Computed values

## BiScIn2S6 [#11], non-spin-polarized
r2SCAN+rVV10 results
bulk modulus B: 64 GPa

## Li2SrSiO4 [P3121]
r2SCAN+rVV10 results
bulk modulus B: 100 GPa

## BaCuAs [P63/mmc]
r²SCAN results
bulk modulus B: 57 GPa

## Hg4SeS3 [#154]
r2SCAN+rVV10 results
bulk modulus B: 24 GPa

## Ti6N [#162]
r²SCAN results
bulk modulus B: 140 GPa

## monoclinic BaBiO3 [C2/m]
r2SCAN+rVV10 results
bulk modulus B: 124 GPa
observed: bulk modulus 157 GPa (high-pressure X-ray diffraction)

## Zn2TeS [#160]
r2SCAN+rVV10 results
bulk modulus B: 62 GPa

## Ba2CeCu4O8 [#65]
r2SCAN+U results
bulk modulus B: 127 GPa

## Y4MgS7 [#8]
r2SCAN+rVV10 results
bulk modulus B: 79 GPa

## Mg3Cr2Si3O12 [Ia-3d]
r²SCAN results
bulk modulus B: 164 GPa

## scandium oxysulphide (Sc2O2S) [#194]
r2SCAN+rVV10 results
bulk modulus B: 154 GPa

## Y3CoO6 [Cmc21]
r²SCAN results
bulk modulus B: 142 GPa